Calculated properties

Crystal & Space group & Case & Method & Remark & Result & experiment \\
\hline
monoclinic ScAlTa2O8 (scandium aluminum tantalum oxide) & P2 & - & r²SCAN & - & average electron effective mass 1.84 m_e & - \\
ZrSSe & P-3m1 & - & PBE+D3(BJ) & doubtful & volume 23.0 A^3/atom & - \\
SrIn2SbP & P63mc & +1% uniaxial strain along [0001] & GGA-PBE & - & computed lowest direct band-gap energy E_dir 0.302 eV & - \\
rock salt boron monoarsenide & - & - & GGA-PBEsol & - & volumetric mass density 5.948 g/cc; mean nearest-neighbour distance 2.287 angstrom; cell length a 4.575 angstrom; average distance from the B site to its 6 nearest neighbors 2.287 angstrom & BAs (F-43m): density 5.22 g/cm³ \\
hexagonal AlTiGeN & P-6m2 & under biaxial strain of -3% in the (0001) plane & LDA & - & computed band gap 0.00 eV & - \\
rhombohedral HfSi5N8 & R-3m & - & GGA-PBEsol & - & minimum optical phonon frequency ω_min at the Γ point (imaginary modes negative) 106.4 cm^-1; mean electronic dielectric constant ε_∞ 6.269; n_avg (long-wavelength limit, mean over directions) 2.504 & - \\
MgCu3S2Se2 & P3m1 & - & PET-OMAD-S (machine-learned potential) & - & minimum optical phonon frequency ω_min at the Γ point (imaginary modes negative) -35.67 cm^-1 & - \\
monoclinic In3GaAl2N6 (indium gallium aluminum nitride) & Cm & - & GGA-PBEsol & - & formation enthalpy -0.52 eV atom⁻¹ & - \\
Hf4ZrC5 & I4/mmm & - & PET-OMat-S (machine-learned potential) & without LO-TO splitting & highest optical phonon frequency at Γ 600 cm^-1 & - \\
monoclinic K2TaNbO6 (potassium tantalum niobium oxide) & Pm & ε_[001] = +3%, uniaxial & GGA-PBEsol & - & strain-induced change in total energy 4.208 meV atom⁻¹; applied uniaxial stress (σ > 0 for tension) 3.397 GPa & - \\
orthorhombic MgZn5O6 (magnesium zinc oxide) & C222 & - & r2SCAN+rVV10 & - & hole effective mass m_h* harmonically averaged over directions 0.650 m_e & - \\
rhombohedral Ag2FeNi3O8 (silver iron nickel oxide) & R-3m & - & LDA & - & volume 10.0 A^3/atom & - \\
cubic Ba2ZrHfO6 (barium zirconium hafnium oxide) & Fm-3m & lattice parameters set to Ba2ZrTiO6 values & HSEsol & - & computed lowest direct band-gap energy E_dir 5.030 eV & - \\
cubic La3Pd3As4 (lanthanum palladium arsenide) & I-43d & - & MACE-MPA-0 (machine-learned potential) & without LO-TO splitting & highest optical phonon frequency at Γ 160 cm^-1 & - \\
Zr3VB4 & Pm & on the lattice of Ti3VB4 & GGA-PBE & - & DOS near E_F (about ±0.2 eV) 0.580 states/eV per atom & - \\
SnMoS4 & Imma & at 1 GPa & WC & - & volume 21.7 A^3/atom & - \\
orthorhombic ordered Sn0.5Ge0.5O & Cmc2_1 & under an applied pressure of 4.5 GPa & HSE06@PBE & - & computed band gap 1.94 eV & - \\
GaCu2InO4 & P-3m1 & - & GGA-PBE & - & elastic stiffness constant C33 368.9 GPa; elastic stiffness constant C44 23.65 GPa; Poisson's ratio (Voigt–Reuss–Hill average) 0.355; longitudinal sound velocity v_l (polycrystalline) 5.522 km/s; aggregate shear-wave velocity V_S 2.615 km/s; Debye characteristic temperature from elastic data 374.5 K & - \\
rhombohedral PbSnSSe & R3m & - & GGA-PBEsol & - & volume 25.9 A^3/atom & - \\
PdTe2 & P-3m1 & at 4 GPa & LAK & - & computed band gap 0.00 eV & PdTe2 (C6, P-3m1) at ambient pressure: band gap 0 eV (a metal, no gap) \\
Ga3AlBi4 & R3m & - & GGA-PBE & - & DOS near E_F (about ±0.2 eV) 0.073 states/eV per atom & - \\
rhombohedral TiCrCSi & R3m & ε_[0001] = -4.5%, uniaxial & r²SCAN & - & average Poisson strain 1.754 % & - \\
monoclinic ordered Ta0.6Nb0.4C & C2/m & ε_[010] = +1%, uniaxial & LDA & - & volume 10.9 A^3/atom & - \\
PtTe2 & - & sheet & HSEsol & - & computed band gap 1.10 eV & - \\
tetragonal TlAuSe (thallium gold selenide) & P4/mmm & under an applied pressure of 15 GPa & GGA-PBEsol & - & DOS near E_F (about ±0.2 eV) 0.380 states/eV per atom & - \\
tetragonal CdInGaSe4 (cadmium indium gallium selenide) & I-4 & under biaxial strain of -4.5% in the (110) plane & r²SCAN & - & average electron effective mass 0.15 m_e & - \\
cubic indium monoarsenide (InAs) & Pa-3 & - & mBJ & - & computed band gap 0.00 eV & InAs (zincblende, F-43m): band gap 0.35 eV (300 K) \\
MoReSe4 & - & sheet, -1% biaxial strain in its plane & r²SCAN & - & work function 4.33 eV & - \\
In4Se3S & - & sheet & r²SCAN & - & average electron effective mass 0.21 m_e & - \\
cubic zirconium(IV) silicate (ZrSiO4) & F-43m & under an applied pressure of 1.5 GPa & GGA-PBEsol & - & static ε_r 4.1 & ZrSiO4 (phase not stated) at ambient pressure: static permittivity 12.6 (at 1 MHz) \\
CrVSe4 & Imma & - & GGA-PBE & - & DOS near E_F (about ±0.4 eV) 0.683 states/eV per atom; degree of spin polarisation around E_F 64.83 %; largest single-site spin moment (m_max) 2.534 μ_B & - \\
trigonal Pb3Si5C4 & P3m1 & lattice parameters set to Sn3Si5C4 values & GGA-PBEsol & - & DOS near E_F (about ±0.4 eV) 0.203 states/eV per atom & - \\